1. gas-phase dissociative ionization e⁻ + AlH2(OSiMe3) → AlH(OSiMe3)⁺ (rearranged) + H + 2 e⁻: CCSD(T)//ωB97X-D3(BJ) (remark: not checked against measurements) thermodynamic threshold (T = 0 K) 10.11 eV
2. β-Si3N4(0001) with 6.0 NH2 and 6.0 NH per nm², reaction N-Si(SiCl3)Cl2* + NH3 → N-Si(SiCl3)Cl(NH2)* + HCl (co-reactant's ligand exchange; following N-H* + Si2Cl6 → N-Si(SiCl3)Cl2* + HCl; the grafted Si is bonded to one NH of the surface; SiCl3 = trichlorosilyl), 1.50 nm² cell: transition-state theory on r2SCAN+rVV10 (remark: this method missed its lab check on barriers; the products lie above the transition state; the saddle may be that of another motion) log10 of the reaction rate per free site in s⁻¹ from the gas at 1 Torr and 100 °C 0.3, log10 of the reaction rate per free site in s⁻¹ from the gas at 1 Torr and 200 °C 0.8, log10 of the reaction rate per free site in s⁻¹ from the gas at 1 Torr and 300 °C 1.2, log10 of the reaction rate per free site in s⁻¹ from the gas at 1 Torr and 400 °C 1.4, log10 k_ads→TS (k in s⁻¹) at 100 °C 5.4, log10 k_ads→TS (k in s⁻¹) at 200 °C 7.3
3. wurtzite ZnO with Ca on 25% of the cation sites, (0001) film at -1% biaxial strain, one quasi-random Zn36Ca12O48 cell: r2SCAN (remark: not checked against measurements) k_t² 15.9 %
4. gas-phase ion-pair formation e⁻ + MeSH → SMe⁺ + H⁻ + e⁻, parent molecule: methanethiol: ωB97M-V//ωB97X-D3(BJ) (remark: not checked against measurements) thermodynamic threshold (T = 0 K) 12.09 eV
5. bare tungsten(110), MoCl5 adsorbed on a full inhibitor layer of (dimethylamino)dimethyl(octyl)silane (bound by SiMe2(nOct)(NMe2) → SiC11H26N* + CH3*; 1.3 per nm²), 1.48 nm² supercell: transition-state theory on rev-vdW-DF2//r2SCAN+rVV10 (remark: not checked against measurements; the inhibitors move aside, over an unknown barrier; with estimated vibrations) activation energy for molecular desorption from the Arrhenius equation at 400 °C 5.30 eV, 250 °C rate constant for desorption as the intact molecule, as log10(k/s⁻¹) -32.4, 400 °C rate constant for desorption as the intact molecule, as log10(k/s⁻¹) -21.0, 550 °C rate constant for desorption as the intact molecule, as log10(k/s⁻¹) -13.8
6. I1 Se8 Ta2 (I422, no. 97), crystal structure from r2SCAN: HSE06 + Boltzmann transport with a constant relaxation time (remark: the same calculation in r2SCAN missed its lab check on Hall coefficients for a constant mean free path; without dispersion, so weakly bound layers or chains may lie too far apart; this method found a gap on its coarse mesh, which may be false; the mean Hall coefficient's sign depends on the scattering that is assumed; may not be converged; so anisotropic that a polycrystal's value can lie far from the mean; numerically unsure, as it hardly conducts in one direction) ordinary Hall coefficient R_0 at 295 K in a weak field parallel to a (negative for electron-like carriers) 19.7 ×10⁻¹⁰ m³/C, 295 K low-field ordinary Hall coefficient (B along c, electrons negative, holes positive) -175 ×10⁻¹⁰ m³/C, direction-averaged ordinary low-field Hall coefficient R_H at 295 K (negative for electrons) -45.3 ×10⁻¹⁰ m³/C
7. Cr–Ru pair (neutral atoms, isolated), lowest-energy electronic solution found, head-on encounter, energy as E_CM: scalar-relativistic PBE0 (remark: not checked against measurements) turning-point distance for a collision energy of 1 eV 1.600 Å, turning-point distance for a collision energy of 3 eV 1.517 Å, turning-point distance for a collision energy of 10 eV 1.379 Å, turning-point distance for a collision energy of 30 eV 1.215 Å, turning-point distance for a collision energy of 100 eV 0.998 Å, turning-point distance for a collision energy of 300 eV 0.797 Å
8. dissociation of adsorbed NH3 into adsorbed NH2 and H on NH-precovered Ru(0001) (5.9 NH per nm²), surface cell area 1.02 nm²: RPBE//rev-vdW-DF2 (remark: any barrier to entering the layer is left out) E_a,app (from the gas-phase reactant) 0.96 eV